DFT results

- reaction Mo(CH2CHCH2)Cp(CO)2* + H* → Mo(CH2CHCH2)(CO)2* + CpH* on Mo(111): harmonic transition-state theory on optB88-vdW//rev-vdW-DF2 (remark: the same calculation in rev-vdW-DF2 missed its lab check on barriers; the path may rise further; the barrier may be far too high, as the path may not begin at the reactant's lowest pose; only an estimate, as no saddle converged) lg(kf/s⁻¹) at 200 °C, site-normalised, unit coverages -4.7, lg(kf/s⁻¹) at 300 °C, site-normalised, unit coverages -1.6, lg(kf/s⁻¹) at 400 °C, site-normalised, unit coverages 0.6, log₁₀(k_−1/s⁻¹), reverse step, per site with θ = 1 for each reacting adsorbate, T = 300 °C -3.7